Computed values

At the harmonic transition-state theory on rev-vdW-DF2 level, the reaction Ru(PhEt)(chd)* → Ru(cyclo[C(CHCH3)CHCHCHCHCH])(chd)* + H* on Ru(0001) precovered with 10.1 H per nm² (1.59 nm² cell, PhEt: ethylbenzene, chd: 1,3-cyclohexadiene) (remark: this method missed its lab check on clean surfaces' barriers; the search may have missed a lower arrangement of the layer; any barrier to entering the layer is left out; may be too fast, as any rise to the separated fragments isn't counted) shows a log10 of the reaction probability per collision from the gas (300 °C, if the layer doesn't block it) of 0.0.
At the harmonic transition-state theory on RPBE//rev-vdW-DF2 level, the reaction Mo(N(CH3)2)4* → Mo(CH3NCH2)(N(CH3)2)3* + H* on Mo(110) precovered with 3.4 C2H5 per nm² (1.75 nm² cell) (remark: may be too fast, as any rise to the separated fragments isn't counted) shows a log10 of the reaction probability per collision from the gas (300 °C, if the layer doesn't block it) of -26.8.
At the harmonic transition-state theory on RPBE//rev-vdW-DF2 level, the reaction Rh(acac)(cod)* → Rh(cyclo[CH2CH2CHCHCH2CHCHCH])(acac)* + H* on Rh(111) precovered with 10.2 H per nm² (1.57 nm² cell, acac: acetylacetonate, cod: 1,5-cyclooctadiene) (remark: any barrier to entering the layer is left out; may be too fast, as any rise to the separated fragments isn't counted) shows a log10 of the reaction probability per collision from the gas (300 °C, if the layer doesn't block it) of -25.4.